Calculations on HfGeSi (Fdd2, no. 43) (at 1.5 GPa) with optB88-vdW yield a density of states within about 0.2 eV of the Fermi level of 0.337 states/eV per atom.

With DFT (PBE), we obtain for LiCuPbN2 (P-4m2, no. 115) (remark: doubtful) a density of states within about 0.2 eV of the Fermi level of 0.165 states/eV per atom.

Calculations on AlBNP (Cm) (-0.5% uniaxial strain along [001]) with DFT (PBEsol) yield a density of states within about 0.2 eV of the Fermi level of 0.129 states/eV per atom, an energy relative to the unstrained cell of 0.220 meV/atom and a uniaxial stress, positive in tension of -1.095 GPa.

With DFT (r2SCAN), we obtain for Ni3PdIn2 (I4mm, no. 107) a density of states within about 0.2 eV of the Fermi level of 0.489 states/eV per atom.

Calculations on ZrPt3Si4 (Pm) with DFT (PBEsol) yield a density of states within about 0.2 eV of the Fermi level of 0.513 states/eV per atom.

Calculations on Co2HfSi2 (I4/mmm, no. 139) with DFT (r2SCAN) yield a density of states within about 0.2 eV of the Fermi level of 0.422 states/eV per atom.

With DFT (PBE), we obtain for Ta3Mn3Sb2 (Pmm2, no. 25) (-2.4% biaxial strain in the (010) plane) a density of states within about 0.2 eV of the Fermi level of 0.648 states/eV per atom, a spin polarisation near the Fermi level of 28.01 %, a largest spin moment on one atom of 2.256 μB, an energy relative to the unstrained cell of 21.09 meV/atom and a mean in-plane stress, positive in tension of -8.834 GPa.

With DFT (PBEsol), we obtain for InPN2 (P3m1, no. 156) (on the lattice of InBN2) a density of states within about 0.2 eV of the Fermi level of 0.431 states/eV per atom and a mean Fermi velocity of 3.304 10⁵ m/s.